{"formula": "a-HfO2 surface covered with fluorine at 6.7 atoms/nm²", "case": "MoOCl4 adsorbed, 1.19 nm² slab cell, gas phase at 10 Pa", "xc": "transition-state theory on rev-vdW-DF2//r2SCAN+rVV10", "remark": "not checked against measurements; one patch of a glass that a learned potential made; the slab has a lower form", "log10 of the fractional coverage of physisorbed or chemisorbed intact molecules in equilibrium with the gas at 250 °C, not counting reactions": -2.2}
{"formula": "TiN(111) ending in a complete oxygen layer at the would-be nitrogen sites, with every third O atom bonded to H", "case": "reaction C5H13O3Si* + H2O → C5H14O3Si + OH* at a full inhibitor layer of trimethoxy(propyl)silane (bound by Si(nPr)(OMe)3 + H* → SiC5H13O2* + CH4O; 1.8 per nm²), simulation cell cross-section 1.62 nm²", "xc": "r2SCAN+rVV10", "remark": "this method missed its lab check on layers' densities and losses; a higher saddle may lie on the way", "surface reaction barrier starting from the adsorbed state [eV]": 2.48, "energy of the transition state with respect to the separated reactants [eV]": 1.78}
{"formula": "amorphous SiO2 with 4.1 OH/nm²", "case": "MoO2Cl2 adsorbed on a full inhibitor layer of phenol (bound by phenol + OH* → C6H5O* + H2O; 4.1 per nm²), less one molecule per cell,, simulation cell cross-section 1.45 nm²", "xc": "transition-state theory on r2SCAN+rVV10", "remark": "not checked against measurements; one patch of a glass that a learned potential made; the slab has a lower form; with estimated vibrations", "log10 of the rate coefficient for molecular desorption in s⁻¹ at 250 °C": 12.2}
{"formula": "bare W(110)", "case": "reaction Hf(NMe2)4 → Hf(NMe2)3* + NMe2* (Hf(NMe2)4 = tetrakis(dimethylamido)hafnium) at a full inhibitor layer of tris(dimethylamino)(methyl)silane (bound by SiMe(NMe2)3 → SiC5H15N2* + C2H6N*; 1.3 per nm²), 1.48 nm² cell", "xc": "optB88-vdW//r2SCAN+rVV10", "remark": "not checked against measurements; the inhibitors move aside, over an unknown barrier", "energy of the transition state with respect to the separated reactants [eV]": 1.87, "surface reaction barrier starting from the adsorbed state [eV]": 2.95, "inhibitor-induced shift in transition-state energy (inhibited minus uninhibited surface, each at its best site) [eV]": 4.84, "ΔE_rxn (separated reactants → adsorbed products) [eV]": 1.21}
{"formula": "bare Ru(0001)", "case": "reaction [C4H9S]* + SiH2(NEt2)2 → NEt2* + [C4H9S]SiH2(NEt2) (SiH2(NEt2)2 = bis(diethylamino)silane) at a full inhibitor layer of butanethiol (bound by BuSH → C4H9S* + ½ H2; 5.7 per nm²), 1.57 nm² cell, gas at 10 Pa", "xc": "transition-state theory on rev-vdW-DF2//r2SCAN+rVV10", "remark": "not checked against measurements; from a constrained structure, not a true saddle; with estimated vibrations", "decadic logarithm of the rate coefficient in s⁻¹ for reaction out of the adsorbed state at 250 °C": -60.2}
{"formula": "bare Cu(111) surface", "case": "reaction Ta(NtBu)(NMe2)3 → Ta(NtBu)(NMe2)2* + NMe2* (Ta(NtBu)(NMe2)3 = (tert-butylimido)tris(dimethylamido)tantalum) at a full inhibitor layer of aniline (bound by aniline → C6H6N* + ½ H2; 5.4 per nm²), less one molecule per cell,, 1.48 nm² slab cell, gas phase at 10 Pa", "xc": "transition-state theory on r2SCAN+rVV10", "remark": "not checked against measurements; a surface atom is drawn up, over an unknown barrier; from a constrained structure, not a true saddle; the final products' energy is unknown; the inhibitors move aside, over an unknown barrier; with estimated vibrations", "log10 of the net turnover frequency in s⁻¹ at 150 °C, neglecting competing reactions": -35.3, "log10 of the net turnover frequency in s⁻¹ at 250 °C, neglecting competing reactions": -29.6, "log10 of the net turnover frequency in s⁻¹ at 350 °C, neglecting competing reactions": -25.7}